## Sc4VC4 [C2/m]
DFT (r2SCAN) results
bulk modulus K: 137 GPa

## GeTa₂O₆ [P-1, #2]
r2SCAN+rVV10 results
bulk modulus K: 135 GPa

## Bi2SF4 [Cmc21]
r2SCAN+rVV10 results
bulk modulus K: 52 GPa

## BaIrZn₂ [Cmcm, #63]
DFT (r2SCAN) results
bulk modulus K: 54 GPa

## Ni₂ReTe₆ [P-31m, #162]
DFT (LDA) results
bulk modulus K: 64 GPa

## MgMnMo₂O₈ [C2/m, #12]
r2SCAN+U results
bulk modulus K: 61 GPa

## Zr3Si4Se [I-4m2]
DFT (r2SCAN) results
bulk modulus K: 125 GPa

## V₂W [I4/mmm, #139]
DFT (r2SCAN) results
bulk modulus K: 230 GPa

## KLa₇Pt₂Rh₂Te₆ [P-3m1, #164]
r2SCAN+D4 results
bulk modulus K: 57 GPa

## MgHg2Te3 [P3m1]
r2SCAN+rVV10 results
bulk modulus K: 41 GPa

## TaIrAs [Pnma, #62]
DFT (r2SCAN) results
bulk modulus K: 234 GPa

## Zr3Si4SbSe [Amm2]
DFT (r2SCAN) results
bulk modulus K: 118 GPa

## MgHgIn₄Se₈ [Pm, #6]
r2SCAN+rVV10 results
bulk modulus K: 38 GPa

## Fe₂VSi [Fm-3m, #225]
DFT (r2SCAN) results
bulk modulus K: 208 GPa

## Ni3V2O8 [Pmna]
r2SCAN+U results
bulk modulus K: 145 GPa
experiment: Ni3V2O8 (kagome staircase, orthorhombic, Cmce): bulk modulus = 139 GPa (298 K, third-order Birch-Murnaghan fit, hydrostatic data up to 7.6 GPa, synchrotron powder XRD)

## ScHf2N3 [P-3m1]
DFT (r2SCAN) results
bulk modulus K: 256 GPa